We ran r²SCAN+rVV10 on a nickel-on-tin substitution in IrSn [P-3m1] (1-in-18 replacement) (remark: doubtful) and found that its substitutional energy is 2.80 eV. We ran r²SCAN+D3(BJ) on W substituting for Ga in zinc-blende GaP [F-43m] (1 in 16) and found that its substitutional energy is 3.13 eV. We ran N12 on an iron-on-cobalt substitution (site 2 of 3) in Co₅Al₄Ge [P4/mmm] (1-in-20 replacement) (remark: doubtful: it includes the strain energy of another functional's geometry) and found that its substitutional energy is 0.26 eV. When Sb substituting for Ge in PtNi3GeSi3 [R3] (1 in 4) is calculated with DFT (PBEsol), the substitutional energy is 0.15 eV. When a gallium-on-silicon substitution in Ti₃C₂Si MAX phase (1-in-8 replacement) is calculated with PET-OMat-S (machine-learned potential), the substitutional energy is 0.13 eV. We ran PET-OMAD-S (machine-learned potential) on Pt substituting for Au in ZrAuAl2 [P4/mmm] (1 in 8) and found that its substitutional energy is -0.68 eV. We ran hybrid DFT (HSE06) on As substituting for Se (next to 1 Nb and 2 Zr) in a sheet of Zr2NbSe6 (1 in 18) (remark: doubtful: it includes the strain energy of another functional's geometry) and found that its substitutional energy is 1.26 eV. When a sulfur-on-oxygen substitution (site 4 of 4) in LaBiO₄ [P2₁/c] (1-in-16 replacement) is calculated with r²SCAN+D4, the substitutional energy is 2.30 eV. When a strontium-on-calcium substitution in CaNi₃Si₂ [P6/mmm] (1-in-6 replacement) is calculated with rMS-RPBEl (remark: doubtful: it includes the strain energy of another functional's geometry), the substitutional energy is 0.71 eV. We ran PET-OMat-S (machine-learned potential) on a palladium-on-gold substitution (site 2 of 3) in La₂Au₄Ga₃Al [C222] (1-in-12 replacement) and found that its substitutional energy is -0.25 eV. We ran TM on a tin-on-zinc substitution in ilmenite-type ZnGeO₃ (1-in-8 replacement) (remark: doubtful: it includes the strain energy of another functional's geometry) and found that its substitutional energy is 2.23 eV. When a magnesium-on-tin substitution (next to 3 Ge and 1 Si) in Si₂GeSn [P3m1] (1-in-12 replacement) is calculated with PET-MAD-S 1.6 (machine-learned potential), the substitutional energy is 0.87 eV. When a tantalum-on-hafnium substitution in vacancy-ordered double perovskite Rb₂HfCl₆ [Fm-3m] (1-in-4 replacement) is calculated with r²SCAN+D3(BJ)-ATM, the substitutional energy is 3.52 eV. When an aluminum-on-indium substitution (12-fold site) in BaPt₄In₆ [P-6m2] (1-in-18 replacement) is calculated with PET-MAD-S 1.6 (machine-learned potential), the substitutional energy is -0.20 eV. When a bismuth-on-tellurium substitution (site 2 of 3) in Mo₄S₂Se₃Te₃ [P1] (1-in-6 replacement) is calculated with HSE06+D3(BJ) (remark: doubtful: it includes the strain energy of another functional's geometry), the substitutional energy is 1.42 eV. We ran MS0 on a gallium-on-germanium substitution in GeSi₅ [Amm2] (1-in-12 replacement) (remark: doubtful: it includes the strain energy of another functional's geometry) and found that its substitutional energy is 0.75 eV. When Na substituting for Ge in A15 V3Ge [Pm-3n] (1 in 8) is calculated with r²SCAN+SOC, the substitutional energy is 6.06 eV. When a platinum-on-copper substitution in AgCu₂O₄ [C2/c] (1-in-8 replacement) is calculated with hybrid DFT (HSE06), the substitutional energy is -0.43 eV. When a gallium-on-tin substitution in La₄SnSb₂ [I-42d] (1-in-4 replacement) is calculated with r²SCAN+SOC (remark: doubtful: it includes the strain energy of another functional's geometry), the substitutional energy is 0.81 eV. When Cd substituting for Ag in NaAgIn2Te4 [I-4] (1 in 4) is calculated with DFT (PBEsol), the substitutional energy is 0.10 eV. When B substituting for Si (site 4 of 5) in Ge2Si5C [Cm] (1 in 30) is calculated with DFT (r2SCAN), the substitutional energy is 1.73 eV. We ran GAM on an antimony-on-silicon substitution (6-fold site) in benitoite-type BaSi₄O₉ (1-in-8 replacement) (remark: doubtful: it includes the strain energy of another functional's geometry) and found that its substitutional energy is 4.35 eV. When Sc substituting for Y in CaYRh4Ge4 [P4/mmm] (1 in 4) is calculated with DFT (PBEsol), the substitutional energy is 0.74 eV. When Pb substituting for Ga in Hf2Mn3Ga [P63/mmc] (1 in 6) is calculated with PET-MAD-S 1.6 (machine-learned potential), the substitutional energy is 2.15 eV.